Simulation summary

crystal	system	method	ECN of Ce	mean Ce bond length [Å]	ECN of Zr	mean Zr bond length [Å]	ECN of O	mean O bond length [Å]
monoclinic (P21/c) ZrO2 with Ce on 6.25% of the cation sites	clamped to the polar phase's (001) plane at -1% biaxial strain, in its own lowest orientation, one quasi-random Zr30Ce2O64 cell	r²SCAN+rVV10	6.6	2.242	6.7	2.135	3.4	2.140